bare (0001) surface of α-Al2O3, surface Al atom (bonded to 3 O, and to N of the adsorbate; 0.3 Å above the adsorbate-free surface's top heavy atom; one of 3 alike) beside intact adsorbed Zr(NMe2)4, adsorbed at a surface density of 0.73 × 10¹⁴ per cm² by PBEsol ΔSCF on r2SCAN+rVV10 geometries (remark: its lab check passed, but had no case like this; its calibration, in a metal, may not carry over) -> Al 2p3/2 core ionization energy (relative to the vacuum level of the surface with no adsorbate, calibrated using one experimental peak) 77.94 eV
bare, unpassivated (110) NiAl, surface Al atom (bonded to 6 Ni and 2 Al, and to 2 F of the adsorbate; 0.5 Å above the adsorbate-free surface's top heavy atom) beside reacted WF6 (split into F5W (on Al and Ni) and F (on Al)), adsorbed at a surface density of 1.08 × 10¹⁴ per cm² by RPBE ΔSCF on r2SCAN+rVV10 geometries (remark: its lab check passed, but had no case like this; its calibration, in a metal, may not carry over; other products may be lower) -> Al 2p3/2 binding energy (referenced to the Fermi level, calibrated to one measured line) 73.66 eV
adsorbate-free Mo(110), Al atom (bonded to 4 Mo of the surface) of the adsorbed product of the step AlMe* → Al* + Me* (earlier: AlMe3 monomer dissociates at its bond to Me, then the fragment gives Me to the face), adsorbed at a surface density of 0.89 × 10¹⁴ per cm² by r2SCAN ΔSCF on r2SCAN+rVV10 geometries (remark: its lab check passed, but had no case like this; its calibration, in a metal, may not carry over; the product may have lower forms) -> Al 2p3/2 binding energy (referenced to the Fermi level, calibrated to one measured line) 71.71 eV
bare, unpassivated (110) RuAl, surface Al atom (bonded to 6 Ru and Al, and to F of the adsorbate; 0.2 Å above the adsorbate-free surface's top heavy atom; one of 2 alike) beside intact adsorbed MoF6, adsorbed at a surface density of 1.00 × 10¹⁴ per cm² by PBEsol ΔSCF on r2SCAN+rVV10 geometries (remark: its lab check passed, but had no case like this; partly dissociated, with a bond stretched by over 18%; its calibration, in a metal, may not carry over; at best metastable, as a reacted form is lower) -> Al 2p3/2 binding energy (referenced to the Fermi level, calibrated to one measured line) 72.37 eV
Si(100)(2×1) with 0.5 ML NH2 and 0.5 ML H paired on each dimer, with NH2 confined to one side of the row, Al atom (bonded to 2 C and Cl, and to N of the surface) of intact adsorbed AlMe2Cl, adsorbed at a surface density of 0.85 × 10¹⁴ per cm² by r2SCAN ΔSCF on r2SCAN+rVV10 geometries (remark: its lab check passed, but had no case like this; its calibration, in a metal, may not carry over) -> Al 2p3/2 core ionization energy (relative to the vacuum level of the surface with no adsorbate, calibrated using one experimental peak) 77.35 eV
adsorbate-free Al(111), surface Al atom (bonded to 8 Al, and to F of the adsorbate; 0.2 Å above the adsorbate-free surface's top heavy atom; one of 2 alike) beside the adsorbed product of the step MoF6 → MoF5* + F*, adsorbed at a surface density of 0.91 × 10¹⁴ per cm² by RPBE ΔSCF on r2SCAN+rVV10 geometries (remark: its lab check passed, but had no case like this; the product may have lower forms) -> Al 2p3/2 binding energy (referenced to the Fermi level, calibrated to one measured line) 73.19 eV, Al 2p3/2 BE shift from the substrate signal 0.54 eV
amorphous HfO2 with 6.7 OH groups/nm², Al atom (bonded to 2 C and Cl, and to O of the surface) of intact adsorbed AlMe2Cl, adsorbed at a surface density of 0.84 × 10¹⁴ per cm² by PBEsol ΔSCF on r2SCAN+rVV10 geometries (remark: its lab check passed, but had no case like this; one small patch, and a learned potential made the glass; its calibration, in a metal, may not carry over) -> Al 2p3/2 core ionization energy (relative to the vacuum level of the surface with no adsorbate, calibrated using one experimental peak) 77.34 eV
bare, unpassivated (10-10) AlN, surface Al atom (bonded to 3 N, and to C of the adsorbate; 0.1 Å above the adsorbate-free surface's top heavy atom) beside intact adsorbed C2H4, adsorbed at a surface density of 1.08 × 10¹⁴ per cm² by PBEsol ΔSCF on r2SCAN+rVV10 geometries (remark: its lab check passed, but had no case like this; its calibration, in a metal, may not carry over) -> Al 2p3/2 core ionization energy (relative to the vacuum level of the surface with no adsorbate, calibrated using one experimental peak) 77.55 eV
(101) face of alpha-cristobalite SiO2 carrying 4.9 hydroxyls per square nanometre as single silanols, Al atom (in AlCl3HHfO2; bonded to 2 O, and to 2 O of the surface) of the adsorbed product of the step Al-O-H* + HfCl4 → Al-O-HfCl3* + HCl (earlier: AlMe3 monomer binds at O-H and loses Me as CH4, then H2O replaces the grafted group's Me with OH, releasing CH4 (twice)), adsorbed at a surface density of 0.61 × 10¹⁴ per cm² by HSE06 ΔSCF on r2SCAN+rVV10 geometries (remark: its lab check passed, but had no case like this; its calibration, in a metal, may not carry over; the product may have lower forms) -> Al 2p3/2 core ionization energy (relative to the vacuum level of the surface with no adsorbate, calibrated using one experimental peak) 80.22 eV
β-Si3N4(0001) with 6.0 F and 6.0 NH per nm², Al atom (in C4H10AlO; bonded to O and C, and to 2 F of the surface) of reacted AlMe2(OiPr) (split into C4H10AlFO (with F from the slab, on F) and CH3 (on Si)), adsorbed at a surface density of 0.67 × 10¹⁴ per cm² by r2SCAN ΔSCF on r2SCAN+rVV10 geometries (remark: its lab check passed, but had no case like this; its calibration, in a metal, may not carry over; other products may be lower) -> Al 2p3/2 core ionization energy (relative to the vacuum level of the surface with no adsorbate, calibrated using one experimental peak) 79.38 eV
gaseous chlorodimethylaluminium dimer ([AlMe2Cl]2), Al atom (bonded to 2 C and 2 Cl; one of 2 alike), free molecule by r2SCAN ΔSCF on r2SCAN+rVV10 geometries (remark: its lab check passed, but lacked some of these elements; its calibration, in a metal, may not carry over) -> aluminum 2p3/2 ionisation energy referred to the vacuum level and calibrated against one measured line 80.08 eV
Ru(0001) with one hcp-bound O atom per four top-layer Ru atoms (2×2 periodicity), Al atom (bonded to 2 C, and to O and Ru of the surface) of intact adsorbed AlHMe2, adsorbed at a surface density of 0.99 × 10¹⁴ per cm² by r2SCAN ΔSCF on r2SCAN+rVV10 geometries (remark: its lab check passed, but had no case like this; partly dissociated, with a bond stretched by over 18%; its calibration, in a metal, may not carry over; at best metastable, as a reacted form is lower) -> Al 2p3/2 binding energy (referenced to the Fermi level, calibrated to one measured line) 72.61 eV